Within r2SCAN+rVV10, the band of the bend of OH bonded to Si (mixed with the Si-O stretch of OH bonded to Si; motion of the slab's own bonds; one mode per cell) at the reacting site after the step Hf-O-H* + SiMe3(NMe2) → Hf-O-SiMe3* + HNMe2 (earlier: HfCl4 binds at O-H and loses Cl as HCl, then H2O replaces the grafted group's Cl with OH, releasing HCl (three times)) on OH-terminated α-cristobalite SiO2(101) with 4.9 single Si-OH groups per nm² (supercell cross-section 1.6 nm²) (remark: not checked against measurements; the product may have lower forms) is found to have an infrared intensity (per cell, field normal to the surface) of 0.0 km/mol.
Within transition-state theory on rev-vdW-DF2//r2SCAN+rVV10, the reaction Ge2H5* → GeH* + GeH4(g) (elimination from an adsorbed fragment; the group's GeH3 leaves with one of its own H atoms) at the two atoms of one dimer (Ge-Ge2H5 and Ge-H) on otherwise H-passivated Si(001)-2×1 surface (periodic surface cell, 2.36 nm²) (remark: not checked against measurements; the products lie above the transition state) is found to have a log10 of the rate constant of crossing the barrier in s⁻¹ (from the start of the path, 400 °C) of 3.2, a log10 of the rate constant of crossing the barrier in s⁻¹ (from the start of the path, 600 °C) of 5.5, a log10 of the rate constant of crossing the barrier in s⁻¹ (from the start of the path, 800 °C) of 6.9 and a log10 of the rate constant of crossing the barrier in s⁻¹ (from the start of the path, 1000 °C) of 7.9.
Within DFT (r2SCAN), interstitial B in Nb4N3 (I4/mmm) (most stable site, B next to 6 Nb, B taken from α-rhombohedral B) (remark: not checked against measurements) is found to have a solution energy (without zero-point energy) of -0.73 eV.
Hf diffusion in bulk fcc Ir was studied in DFT (r2SCAN) (remark: this method missed its lab check), where its activation energy including any defect formation equals 4.18 eV.
Within RPBE, V diffusion along the Σ7 (21-30)[0001] symmetric tilt grain boundary in hcp Ru (remark: the same calculation in r2SCAN missed its lab check) is found to have an activation energy including any defect formation (along [0001]) of 2.10 eV and an activation energy including any defect formation (along [4-510]) of 3.28 eV.
the reaction cyclo[CH2CHCHCHCHCH]* → C6H6* + H* on Si/Ti-terminated Ti5Si3(0001) was studied in r2SCAN+rVV10//rev-vdW-DF2 (remark: not checked against measurements; run without spin, with rev-vdW-DF2's change with spin added; the program warned about an electronic state), where its reaction energy (each species adsorbed separately) equals -1.35 eV.
An O atom (bonded to 1 Ga and 2 Zn at 1.80 to 1.92 Å) in a-InGaZnO (In:Ga:Zn = 1:3:6) (pristine structure from quench run 6) was studied in LAK on r2SCAN geometries (remark: such values missed their lab check; a learned potential made the glass), where its quadrupole coupling C_Q of ¹⁷O equals 4.81 MHz.
Within hybrid DFT (HSE06), a substitutional Nb impurity at the Al site in YAG (yttrium aluminum garnet) (Ia-3d) (lattice site of multiplicity 16 and Wyckoff letter a, bonded to 6 O, bond lengths averaging 1.92 Å) is found to have a distance from the Nb atom to its nearest neighbour, O (charge -1) of 2.17 Å, a displacement of the Nb atom from the lattice site (charge -1) of 0.11 Å, a distance from the Nb atom to its nearest neighbour, O (charge -2) of 2.13 Å and a displacement of the Nb atom from the lattice site (charge -2) of 0.27 Å.
Within harmonic transition-state theory on optB88-vdW//rev-vdW-DF2, the splitting of surface-bound MoO2Br2 into adsorbed MoOBr2 and one oxygen adatom on the silicon-terminated (112) face of tetragonal MoSi2 precovered with 6.5 bromine atoms per square nanometer (cell cross-section 1.24 nm^2) (remark: the same calculation in rev-vdW-DF2 missed its lab check on clean surfaces' barriers; the layer has a lower arrangement that the search missed; the saddle has no imaginary mode on a rigid slab; the surface itself rearranges; may be too fast, as any rise to the separated fragments isn't counted) is found to have a log10 of the reaction probability per collision from the gas (300 °C, if the layer doesn't block it) of 0.0.
A substitutional Y impurity at the La site neighboring a substitutional Zr impurity at the La site in hexagonal lanthanum(III) oxide (charge 0, spin 1/2, about Cs symmetry, nucleus: O with 1 Zr at 2.12 Å, 1 Y at 2.25 Å and 2 La at 2.43 Å, 2.12 Å from the atom with the most spin) was studied in DD-PBE0 on HSE06 geometries (remark: this charge is never the stable one), where its isotropic ¹⁷O hyperfine coupling a equals -3.81 MHz, its axial ¹⁷O hyperfine coupling b (A∥ = a + 2b) equals -4.55 MHz, its quadrupole coupling eQVzz/h of ¹⁷O equals -0.53 MHz and its net spin on the atom (in its Voronoi cell) equals 0.065 electrons.
Within ωB97X-D3(BJ), the product complex (PC) for the ligand exchange SnCl2(g) + Ga(CH3)3(g) → Sn(CH3)Cl(g) + Ga(CH3)2Cl(g) (spin-zero state) is found to have a Ga-Cl distance (bond that the reaction forms) of 2.37 Å and a Ga-Cl Mayer bond order (bond that the reaction forms) of 0.52.
Within r2SCAN+rVV10, a Cl atom (in Cl2H3N2Si; bonded to Si; one of 2 alike) of the adsorbed product of the step N-SiCl3* + N2H4 → N-SiCl2(NHNH2)* + HCl (earlier: SiCl4 binds at N-H and loses Cl as HCl) on β-Si3N4(0001) surface with 6.0 NH2 and 6.0 NH groups per nm² (coverage 0.67 × 10¹⁴ cm⁻²) (remark: the product may have lower forms) is found to have a bond length Cl-Si of 2.07 Å and a height above the adsorbate-free surface's top heavy atom of 2.6 Å.
Within DFT (r2SCAN), an O atom (bonded to 1 In and 3 Zn; 3.65 Å from the defect) at interstitial H (charge -1; as a hydroxyl; nearest metals Zn at 2.1 Å, Zn at 2.3 Å, Zn at 2.4 Å, In at 2.5 Å and In at 2.7 Å) in a-InGaZnO (In:Ga:Zn = 2:1:3) (remark: such values missed their lab check; a learned potential made the glass; the structure isn't a minimum in HSE06; metals trap two of the electrons, and in HSE06 such forms are almost never as stable as charge +1; includes a lasting rearrangement of the glass) is found to have a quadrupole coupling C_Q of ¹⁷O of -1.98 MHz and a field-gradient asymmetry η of 0.39.
Within r2SCAN ΔSCF on r2SCAN+rVV10 geometries, a Hf atom (in Cl2HHfO; bonded to O and 2 Cl, and to 3 O of the surface) of the adsorbed product of the step O-HfCl3* + H2O → O-HfCl2(OH)* + HCl (earlier: HfCl4 binds at O-H and loses Cl as HCl) on amorphous InGaZnO4 bearing 6.9 OH groups per square nanometer (coverage 0.86 × 10¹⁴ cm⁻²) (remark: not checked against measurements; one small patch, and a learned potential made the glass; the surface is metastable, as it has a lower form; the product may have lower forms; less sure for a transition metal in a compound) is found to have a core-level Hf 4f7/2 binding-energy shift (relative to Hf bonded to 4 Cl in gaseous HfCl4) of -3.15 eV, an initial-state part of the Hf 4f7/2 shift (relative to Hf bonded to 4 Cl in gaseous HfCl4) of -2.11 eV and a final-state (screening) part of the Hf 4f7/2 shift (relative to Hf bonded to 4 Cl in gaseous HfCl4) of -1.04 eV.
Within HSE06 on r2SCAN geometries, an O atom (bonded to 1 Ga and 2 Zn; 3.18 Å from the defect) at interstitial H (charge +1; as a hydroxyl; nearest metals Zn at 2.3 Å, Zn at 2.5 Å, Ga at 2.6 Å, Zn at 2.8 Å and Zn at 2.9 Å) in amorphous oxide of Ga and Zn in the atomic ratio 1:2 (remark: such values missed their lab check; a learned potential made the glass) is found to have a quadrupole coupling C_Q of ¹⁷O of 5.07 MHz.
A substitutional Al impurity at the Ga site neighboring a Be interstitial in hexagonal gallium(III) nitride (charge +2, Cs symmetry, local vibrational mode: the 4th highest of 10 found about its light atoms, mostly of atoms other than the defect's Be and Al) was studied in DFT (r2SCAN) (remark: further local modes may be missing; may lie within the host's longitudinal optical band), where its harmonic wavenumber equals 752 cm-1.